Simulation summary

Compound & Symmetry & System & Theory & Remark & Result \\
\hline
calcium palladium antimonide (Ca6PdSb2) & P-62m, hexagonal & Sn dopant on a Sb site, 25% Sn & DFT-r2SCAN & - & DOS within ~0.4 eV of EF 0.609 states/eV per atom \\
Ta-W-Mo compound TaW6Mo & Cmmm, orthorhombic & Cr dopant on a Mo site, 1 in 4 & DFT-PBEsol & - & DOS within ~0.4 eV of EF 0.432 states/eV per atom \\
scandium copper telluride (Sc6CuTe2) & P-62m, hexagonal & - & DFT-HSE06 & - & DOS within ~0.4 eV of EF 0.716 states/eV per atom; polycrystalline shear modulus in the Voigt-Reuss-Hill approximation 49.74 GPa; polycrystalline Young's modulus (Hill) 122.5 GPa; stiffness matrix element C11 140.5 GPa; stiffness matrix element C12 52.80 GPa; stiffness matrix element C13 44.77 GPa \\
CuNb2C MAX phase & - & Mo dopant on a Nb site, 1 in 16 & SOGGA & - & DOS within ~0.4 eV of EF 0.657 states/eV per atom \\
NbIr2Rh & P4/mmm & Ta substituting for Nb, 25% Ta & DFT-HSE06 & doubtful: the k-mesh, or the interpolation on it, may be too coarse & DOS within ~0.4 eV of EF 0.269 states/eV per atom \\
Hf2V2C3 & C2/m & Zr substituting for Hf, 1 in 10 & DFT-r2SCAN & - & DOS within ~0.4 eV of EF 0.394 states/eV per atom \\
MgZr3N & Pmmm & - & DFT-HSE06 & - & DOS within ~0.4 eV of EF 0.414 states/eV per atom \\
trivanadium tetrasulfide (V3S4) & P63/m, hexagonal & - & r2SCAN+rVV10 & - & DOS within ~0.4 eV of EF 0.497 states/eV per atom \\
Ag-Sn compound Ag6Sn5 & C2/m, monoclinic & neutral missing Sn atom (4-fold site), 33-atom cell & TM & - & DOS within ~0.4 eV of EF 0.361 states/eV per atom \\
In2Y6NO & Fm-3m, cubic & S dopant on a N site, 25% S & DFT (LDA) & - & DOS within ~0.4 eV of EF 0.506 states/eV per atom \\
ScNi2Si & P63/mmc & - & DFT (LDA) & - & DOS within ~0.4 eV of EF 0.528 states/eV per atom \\
iron cobalt silicide (FeCo3Si4) & R3, rhombohedral & Ge dopant on a Si site (next to 6 Co, 1 Fe and 6 Si), 1 in 16 & DFT-r2SCAN & - & DOS within ~0.4 eV of EF 0.403 states/eV per atom; electron spin polarization in an energy window around EF -31.78 %; maximum site-projected spin moment 1.007 μ_B \\
Hf-Pd-Bi compound Hf2Pd9Bi & P4/mmm, tetragonal & neutral antisite Hf on the Pd sublattice (site 2 of 4), 24-atom cell & DFT-HSE06 & - & DOS within ~0.4 eV of EF 0.502 states/eV per atom \\
Co-Pt-Ni compound Co3Pt2Ni3 & P-4m2, tetragonal & - & MGGAC & - & DOS within ~0.4 eV of EF 0.695 states/eV per atom; electron spin polarization in an energy window around EF -60.98 %; maximum site-projected spin moment 2.137 μ_B \\
Y-Co-Ni compound YCo4Ni8 & C2/m, monoclinic & neutral missing Ni atom (14-fold site), 26-atom cell & r2SCAN+rVV10 & - & DOS within ~0.4 eV of EF 0.956 states/eV per atom; electron spin polarization in an energy window around EF -66.01 %; net spin magnetisation per cell 23.69 μ_B; maximum site-projected spin moment 1.945 μ_B \\
Zr4C2SiSn & P-6m2 & neutral Si-on-C antisite, 32-atom cell & DFT (LDA) & - & DOS within ~0.4 eV of EF 0.369 states/eV per atom \\
Ag-Zn compound Ag2Zn7 & P-31m, trigonal & - & BEEF-vdW & - & DOS within ~0.4 eV of EF 0.292 states/eV per atom \\
nickel aluminum germanide (NiAlGe) & F-43m, cubic & Pd dopant on a Ni site, 1 in 8 & MS-B86bl & - & DOS within ~0.4 eV of EF 0.317 states/eV per atom \\
L12 TiPt3 & Pm-3m & Pb substituting for Pt, 1 in 24 & DFT-PBEsol & - & DOS within ~0.4 eV of EF 0.926 states/eV per atom \\
titanium rhodium zinc germanide (TiRh4Zn2Ge) & P4/mmm, tetragonal & - & DFT-r2SCAN & - & DOS within ~0.4 eV of EF 0.317 states/eV per atom \\
Sc4AsS2 & P21/m, monoclinic & Ge dopant on an As site, 1 in 4 & vdW-DF3-opt2 & - & DOS within ~0.4 eV of EF 0.621 states/eV per atom \\
scandium manganese iron boride (ScMnFeB2) & I-4m2, tetragonal & neutral missing B atom, 25-atom cell & DFT-r2SCAN & - & DOS within ~0.4 eV of EF 0.473 states/eV per atom; electron spin polarization in an energy window around EF 6.61 %; net spin magnetisation per cell 18.04 μ_B; maximum site-projected spin moment 2.489 μ_B \\
hafnium germanide (Hf3Ge2) & P4/mbm, tetragonal & Au dopant on a Ge site, 1 in 12 & DFT-HSE06 & - & DOS within ~0.4 eV of EF 0.515 states/eV per atom \\
Pt2TaSSe5 & P3m1, trigonal & As dopant on a S site, 1 in 4 & r2SCAN+D3(BJ) & - & DOS within ~0.4 eV of EF 0.262 states/eV per atom \\